In9Sn2Bi (P4/mmm), neutral In vacancy (site 1 of 4), 24-atom cell, from the pure elements / HSE (remark: doubtful: it includes the strain energy of another functional's geometry) / formation energy: 0.38 eV
Mg14YSn (Amm2), neutral C interstitial, 32-atom cell, from the pure elements / TM (remark: doubtful: it includes the strain energy of another functional's geometry) / formation energy: 0.41 eV